First-principles data

## bare θ-TaN(0001), ending in Ta, surface Ta atom (bonded to H and 3 N, and to O of the adsorbate; level with the adsorbate-free surface's top heavy atom; one of 2 alike) beside reacted MeOH (split into CH3O (on Ta) and H (on Ta)), coverage 1.12 per nm²
PBEsol ΔSCF on r2SCAN+rVV10 geometries results
remark: its lab check passed, but had no case like this; the surface is metastable, as it has a lower form; other products may be lower
core-level Ta 4f7/2 binding-energy shift (relative to the substrate's own line): -0.31 eV